Computed values

ZrSSe (S-Zr-Se from the top) on PtSe₂ in the AbC BcA stacking (atomic planes listed from the bottom, A/B/C for anions, layers strained to share one in-plane unit cell) was studied in rev-vdW-DF2 (remark: not checked against measurements), where its electrostatic potential of the top vacuum region relative to the bottom one equals 12.4 mV, its rigid-layer shear (C) mode frequency equals 12.2 cm⁻¹ and its rigid-layer breathing mode frequency equals 30.4 cm⁻¹.
a parallel bilayer of MgBr2 on GaSe in AbbA BcA stacking (sites lettered from the bottom, anions in capitals, strained to a common lattice) was studied in HSE06-D3(BJ) on r2SCAN+rVV10 geometries (remark: not checked against measurements), where its electrostatic potential of the top vacuum region relative to the bottom one equals 89.8 mV.